Computed values

Q: What does HSE give for the (110) surface plane of Co3GaAl2 (space group P4/mmm, tetragonal) (t_film = 4.0 Å) (remark: doubtful)?
A: The work function φ is 4.4 eV.

Q: What does r²SCAN give for the (001) surface of Hf2Ta3 (space group C2/m) (14.5 Å film)?
A: The work function φ is 3.3 eV.

Task: estimate the r²SCAN result for the (0001) surface plane of Mn2PtNi9 (space group P-3m1, trigonal) (t_film = 12.3 Å).
Answer: work function φ 5.1 eV

Task: estimate the rVV10 result for an atomically thin sheet of PtNb2S4Se2 (space group C2/m, monoclinic) (thickness 1 layer).
Answer: work function φ 5.4 eV

Task: estimate the GGA-PBEsol result for the (0001) surface plane of Ni3Cu2Al (space group P-3m1, trigonal) (t_film = 6.2 Å).
Answer: work function φ 5.0 eV

Task: estimate the rMS-RPBEl result for the (100) surface plane of CaPd2PAs (space group I4mm, tetragonal) (t_film = 4.2 Å).
Answer: work function φ 3.7 eV

Task: estimate the HSE result for the (100) surface plane of CaCo2Si2N (space group I4/mmm, tetragonal) (t_film = 5.5 Å).
Answer: work function φ 4.3 eV

Task: estimate the LDA result for the (11-20) surface plane of Ni2AgCuIn2 (space group P3m1, trigonal) (t_film = 6.5 Å).
Answer: work function φ 4.7 eV